compound & space group & method & cell volume per atom [Å3/atom] \\
\hline
Ti$_6$TlO$_4$N$_4$ & No. 2 & r2SCAN meta-GGA & 11.9 \\
Al$_3$Sr$_4$Ba$_2$Sb$_3$O$_{18}$ & No. 139 & r2SCAN meta-GGA & 12.1 \\
TcO$_5$P & No. 85 & r2SCAN meta-GGA & 12.2 \\
Zn$_4$La$_6$O$_{13}$ & No. 8 & r2SCAN+U & 14.2 \\
Bi$_7$K$_{24}$BrCl$_{48}$ & No. 2 & HSEsol & 31.3 \\
Al$_7$BeEr$_8$O$_{24}$ & No. 1 & r2SCAN0 & 9.9 \\
Ga$_3$Pt$_2$La$_2$Ba & No. 166 & r2SCAN+rVV10 & 26.4 \\
Sc$_{15}$AuGe$_8$Se$_{32}$ & No. 12 & r2SCANh & 25.6 \\